We ran r²SCAN+rVV10 on Pm-3m NdZn(110) on P63mc GaN(11-20) (remark: this method failed a lab check: work of separation) and found that its work of separation is 2.03 J/m². When HoTl(110) deposited on SrTa<sub>2</sub>O<sub>6</sub>(001) is calculated with r²SCAN+rVV10 (remark: this method failed a lab check: work of separation), the work of separation is 1.53 J/m². When the WS<sub>2</sub> monolayer/NiSi<sub>2</sub>(111) interface is calculated with r²SCAN+rVV10 with HSE06 band edges (remark: this method failed a lab check: a barrier's change between two contacts, against spectra), the n-SBH is 0.773 eV and the p-SBH is 1.29 eV. We ran r²SCAN+rVV10 on a bilayer with ZrNBr on top of CdPSe<sub>3</sub> and found that its interfacial binding energy (E<sub>b</sub>) is 12.7 meV/Å^2, its d<sub>interlayer</sub> is 3.54 angstrom and its interface dipole is -0.0224 eV. We ran DFT-r2SCAN on an amorphous SiO<sub>2</sub>–HfO<sub>2</sub> dielectric stack incorporating a layer of Ba–Sm–O with cation fractions of 75% Ba and 25% Sm (remark: a learned potential made the glass) and found that its Δt (thickness added to the stack) is 3.05 angstrom and its formation energy per cation from the crystalline oxide is -1.18 eV. When Ir(110) deposited on WC(10-10) is calculated with r²SCAN+rVV10, the work of separation is 5.63 J/m², the minimum interfacial distance is 1.96 angstrom and the contact potential difference Φ(Ir) − Φ(WC) is -0.566 eV. We ran r²SCAN+rVV10 with HSE06 band edges on the CaS(100)/InP(100) heterojunction, coincidence cell 2 and found that its ΔE<sub>v</sub> (CaS relative to InP) is -1.64 eV and its ΔE<sub>c</sub> (CaS relative to InP) is 0.370 eV. We ran r²SCAN+rVV10 on Fm-3m Pt(100) on P-6m2 WN(10-12), fit 3 and found that its work of separation is 5.90 J/m², its minimum interfacial distance is 2.65 angstrom and its contact potential difference Φ(Pt) − Φ(WN) is 1.41 eV.